Simulation summary

We ran LAK on r²SCAN geometries on a Ga atom (bonded to 4 O at 1.82 to 1.90 Å) (the higher in coupling of 2 such) in amorphous In-Ga-Zn oxide (In:Ga:Zn = 1:3:2) (defect-free, quenched sample 1) (remark: such values missed their lab check; a learned potential made the glass) and found that its C_Q(⁷¹Ga) is 26.8 MHz.
We ran ωB97M-V//PBE0-D3(BJ) on the gas-phase reaction SiH3OCH(CH3)2 → SiHOCH(CH3)2 + H2 (remark: not checked against measurements) and found that its reaction enthalpy at 298 K is 172.1 kJ mol⁻¹.
We ran harmonic transition-state theory on rev-vdW-DF2 on the reaction N2H4* + O* → NH2NH* + OH* on Ru(0001) precovered with 5.9 O per nm² (1.02 nm² cell) (remark: this method missed its lab check on clean surfaces' barriers) and found that its log10 kb (s⁻¹ per site, unit coverages) at 300 °C is 9.1.
We ran rev-vdW-DF2 on the band of the scissor of NH2 bonded to two Si (one mode per cell) at the reacting site after the step N-H* + MoCl5 → N-MoCl4* + HCl on β-Si3N4(0001) surface terminated with 6.0 NH2 and 6.0 NH per nm² (1.5 nm² cell) (remark: not checked against measurements; the product may have lower forms) and found that its IR intensity per cell with the field normal to the surface is 21 km/mol.
We ran rev-vdW-DF2 on a MoSe2/WSe2/MoSe2 van der Waals heterostructure with the bottom-to-top stacking sequence AbA/BcB/CaC (sites lettered from the bottom, anions in capitals, strained to a common lattice) (remark: not checked against measurements) and found that its Ev vs. top-surface vacuum level is -5.252 eV and its conduction band edge with respect to the vacuum level above the slab is -4.216 eV.
When the reaction TiCpN* → TiN* + (Cp)* on N/Ti-terminated TiN(100) is calculated with rev-vdW-DF2 (remark: this method puts whole depositions too far uphill), the reaction energy with each species adsorbed separately is 1.47 eV.
When a bilayer of WSSe (Se-W-S from the bottom) on WSe2 midway between AbA BaB and AbA CbC stacking (sites lettered from the bottom, anions in capitals, strained to a common lattice) is calculated with rev-vdW-DF2 in Quantum ESPRESSO on VASP's geometries (remark: not checked against measurements; sensitive to the choice of valence shells), the ΔE relative to AbA BaB stacking is 22.89 meV per unit cell.
We ran r²SCAN-D4/SMD//B3LYP-D4 on the solution-phase reaction H2O + Si(OH)(GeH3)3 → Si(OH)2(GeH3)2 + GeH4 (solvent: water) (undissociated molecules at 1 mol/L in pure water, no explicit solvent) (remark: checked against only a few measurements) and found that its ΔrG(25 °C) is -81.2 kJ mol⁻¹.
We ran PBEsol on r²SCAN+rVV10 geometries on the short-circuited Pt/BaTiO3/Pt heterostructure (tetragonal P4mm film, all layers (001)-oriented) (9 cation planes thick, ending in BaO, fcc Pt strained to fit the film, abrupt single-domain model) (remark: the same calculation in r2SCAN+rVV10 missed its lab check; the film is so thin that its interfaces distort its middle; includes any change in the interface's bonding) and found that its n-type SBH difference between polarization states (away from minus toward the electrode) is -0.23 eV.
We ran LAK on r²SCAN geometries on an O atom (bonded to 3 Ga; 2.47 Å from the defect) at an O vacancy holding two H (charge 0; as two H on metals; the missing O was bonded to 3 Ga; nearest metals Ga at 1.6 Å, Ga at 1.8 Å, Ga at 2.7 Å, Ga at 2.8 Å and Ga at 3.4 Å) in amorphous Ga2O3 (a-Ga2O3) (remark: such values missed their lab check; a learned potential made the glass) and found that its oxygen-17 quadrupolar coupling C_Q is 5.32 MHz.
When the reaction hexyne → C6H9* + H* (by C-H scission; hexyne = 3-hexyne) on W native oxide, modeled as a-WO3 with 4.1 OH/nm² (1.46 nm² cell, gas at 10 Pa) is calculated with transition-state theory on optB88-vdW//r²SCAN+rVV10 (remark: r2SCAN+rVV10 missed its lab check on sticking probabilities; a lower path may exist; a spin crossing wasn't calculated; its electronic state is in doubt; one patch of a glass that a learned potential made; with estimated vibrations), the log k (base 10, k in s⁻¹) for the surface reaction from the adsorbed state at 250 °C is -5.7.
We ran PBEsol on r²SCAN+rVV10 geometries on a co-substituted B/Sc pair on two Al sites at the 180° ferroelectric domain wall parallel to (10-10) in wurtzite AlN (the zigzag inversion boundary IDB*, charge 0, defect at (0.333, 0.667, 0) and (-0.333, 0.333, -0.5) of the non-polar parent's cell, one defect per 93 Å² of wall) (remark: not checked against measurements) and found that its defect–domain-wall binding energy (positive = attractive) is 0.124 eV and its abs(E_domain 1 − E_domain 2) of the defect is 0.077 eV.
We ran harmonic transition-state theory on optB88-vdW//rev-vdW-DF2 on H atom transfer from adsorbed CH2CHC to the Al-terminated RuAl(100) surface, leaving CHCHC* (remark: the same calculation in rev-vdW-DF2 missed its lab check on barriers) and found that its log₁₀ of the forward rate constant kf (s⁻¹) at 200 °C is 0.5, its log₁₀ of the forward rate constant kf (s⁻¹) at 300 °C is 2.6, its log₁₀ of the forward rate constant kf (s⁻¹) at 400 °C is 4.2 and its log10 kb (s⁻¹ per site, unit coverages) at 300 °C is 4.7.
We ran PBE0-D3(BJ)//ωB97X-D3(BJ) on gaseous W(vinyl)F5 (name: pentafluoro(vinyl)tungsten) (remark: not checked against measurements) and found that its IP_vert is 10.95 eV, its adiabatic ionization energy (AIE) including structural rearrangement of the cation is 9.26 eV, its EA_v is 2.46 eV, its AEA is 2.88 eV and its anion vertical electron detachment energy (VEDE) is 3.31 eV.
We ran HSE06 on O vacancy near the amorphous HfO2/amorphous InGaZn4O7 interface (5.4 Å into the amorphous HfO2 from interface 1, at a site bonded to 3 Hf) (remark: one site in one model; shallow levels aren't counted; the defect moves or rebonds away from this site; a lower structure may be missing) and found that its stable charge state q for any EF in the a-InGaZn4O7 gap is 2 e.
We ran transition-state theory on ωB97M-V//r²SCAN+rVV10 on the reaction O-H* + Mo(NtBu)2(NMe2)2 → O-Mo(NtBu)2(NMe2)* + HNMe2 (Mo(NtBu)2(NMe2)2 = bis(tert-butylimido)bis(dimethylamido)molybdenum) on amorphous Ta2O5 with 4.7 OH/nm² (1.27 nm² cell, gas at 10 Pa) (remark: not checked against measurements; a lower, reacted state exists; an upper limit; one patch of a glass that a learned potential made; the slab has a lower form) and found that its activation energy from the local Arrhenius slope for gaseous product desorption at 250 °C is 0.85 eV and its log10 of the rate coefficient for desorption of the gaseous product in s⁻¹ at 250 °C is 10.2.
We ran B3LYP-D4/C-PCM with 12 explicit outer waters on aqueous [Au(OH)2]⁻ (linear, singlet) and found that its mean Au–OH bond distance is 2.026 Å, its mean number of hydrogen bonds accepted from the solute by outer-shell water molecules is 1.7 and its average number of hydrogen bonds accepted from outer-sphere water molecules is 4.
When an O vacancy in amorphous InGaZnO4 of low density (5.24 g/cm³) (168-atom sample no. 2) is calculated with HSE06 (relaxed in HSE06) + transition-state theory with r²SCAN prefactors (remark: a learned potential made the glass; not checked against measurements), the Ea of defect diffusion in charge state +2, 100–400 °C is 1.51 eV and the base-10 logarithm of the diffusivity prefactor D0 in cm²/s in the +2 charge state, 100–400 °C is -2.3.
We ran r²SCAN+rVV10 on one NH3 molecule in hydrogenated amorphous silicon carbonitride (SiCN:H) with 21% H (modelled as Si46N32C26H28) (at one cell's bottleneck, in a ring of 8 Si, 3 C and 5 N atoms, centred 1.33 Å from the nearest atom of the undisturbed glass, closest contact H to H 1.70 Å) (remark: the glass is a bond-switching model; bonds of the glass change; for the intact gas, which may also react with the glass; counted from a lower form of the glass; a lower path may be missing) and found that its hopping distance for the barrier crossing is 2.5 Å, its Δr_max of the glass atoms (initial to final state of the jump) is 1.1 Å, its diffusion barrier of that individual hop from its less stable site, with coarser settings is 0.66 eV and its single-hop migration barrier from the deeper site (coarser settings) is 1.56 eV.
We ran r²SCAN + dilute-defect thermodynamics on a Ta(Al) center in tantalum trialuminide (I4/mmm) (the 2b Al site, D022 structure) (remark: not checked against measurements) and found that its low-temperature effective formation energy at exact stoichiometry is 1.41 eV.
We ran r²SCAN+rVV10 on InMe3 adsorbed on bare C54-TiSi2(001) (coverage 0.64 per nm², intact) (remark: the thin slab distorts; the surface is metastable, as it has a lower form; at best metastable, as a reacted form is lower in r2SCAN+rVV10) and found that its net Bader charge of the adsorbate is -0.35 e and its work function change upon adsorption is 0.10 eV.
We ran r²SCAN+rVV10 on HfO2 with the monoclinic P21/c structure and dual cation substitution by La (6.25%) and W (3.12%) (stress-free, one quasi-random Hf29La2WO64 cell) and found that its mean qB(La) is 2.14 e, its mean qB(Hf) is 2.72 e, its mean qB(W) is 3.12 e and its mean qB(O) is -1.35 e.
When interstitially dissolved N at the (101)[010] symmetric tilt boundary in θ-CuAl2 (most stable interstitial site, one solute atom per 0.92 nm²) is calculated with r2SCAN (remark: not checked against measurements; a lower structure of the clean boundary exists), the ΔE for moving the solute from an interstitial site in bulk CuAl2 to the segregation site (negative = downhill) is -0.52 eV.
When an isolated pair of neutral Be and In atoms (lowest electronic state found, spin-unrestricted) is calculated with scalar-relativistic r²SCAN, the 2M_S at R = 0.125 Å is 1, the 2M_S at R = 0.15 Å is 1, the 2M_S at R = 0.2 Å is 1, the 2M_S at R = 0.25 Å is 1, the 2M_S at R = 0.3 Å is 1 and the 2M_S at R = 0.35 Å is 1.
We ran r²SCAN+rVV10 on a free-standing (100) film of 7 cation layers cut from antipolar orthorhombic (Pbca) ZrO2 (indexed on a 10.1 × 5.3 × 5.1 Å cell, bare) (remark: not checked against measurements; the k-mesh can miss a band edge) and found that its ionization potential (IP) at the face with the higher vacuum level is 7.39 eV, its E_vac − E_VBM at the surface with the lower E_vac is 7.28 eV, its E_vac − E_CBM at the surface with the higher vacuum level is 3.57 eV, its χ (surface with lower E_vac) is 3.47 eV and its calculated band-gap energy (counting any surface states) is 3.81 eV.
When HfO2 in the antipolar Pbca structure with a cation-site Ce doping level of 3.12% (stress-free, one quasi-random Hf31CeO64 cell) is calculated with r²SCAN+rVV10 (remark: not checked against measurements), the E − E_Pca2_1 is -18.0 meV per formula unit.
We ran RPBE//rev-vdW-DF2 on H atom transfer from adsorbed SiH2Cl to the Si-terminated (112) surface of tetragonal WSi2, leaving SiHCl* (remark: not checked against measurements) and found that its reaction energy with each species adsorbed separately is -0.25 eV.
We ran rev-vdW-DF2 on SiIOCH(CH2N(CH3)2)(CH3)_ad → dmap_ad + SiI_ad at the (100) surface of Ni2Si (δ phase, Ni-terminated, b < a < c) (dmap: 1-dimethylamino-2-propoxide) (remark: further bonds break past the saddle) and found that its stretched O-Si bond length in the TS geometry (bond breaking) is 2.55 Å, its rigid-slab imaginary frequency at the first-order saddle point, given as a positive number is 65 cm⁻¹, its transition-state net Bader charge of the adsorbate is -0.38 e and its zero-point energy correction to the forward activation energy is -0.04 eV.
We ran r²SCAN+rVV10//PBE0-D3(BJ) on the gas-phase reaction Al(CH3CH(CH2)CH3)2(N(CH3)2) → Al(CH3CH(CH2)CH3)(CH3CHCH2)(N(CH3)2) + CH3 (remark: not checked against measurements) and found that its reaction enthalpy at 298 K is 295.7 kJ mol⁻¹.
When gaseous WCp(CO) (name: carbonyl(cyclopentadienyl)tungsten) is calculated with B2GP-PLYP-D3(BJ)//ωB97X-D3(BJ) (remark: not checked against measurements; a ground state's spin is unsure; spin-contaminated; not a one-electron transition, so may not be a spectrum's first strong band; the ion may have a lower form), the anion vertical electron detachment energy (VEDE) is 1.20 eV.
We ran optB88-vdW//rev-vdW-DF2 on cyclo[C(CHCH)CHCHCHCH]* → cyclo[C(CHC)CHCHCHCH]* + H* on Rh(111) (remark: not checked against measurements) and found that its reaction energy with each species adsorbed separately is 0.05 eV.
When a W(Pt) center in face-centered cubic platinum is calculated with PBEsol (remark: this method missed its lab check), the triply degenerate eigenvalue of the elastic dipole tensor (> 0 for dilatation of the crystal) is 0.2 eV.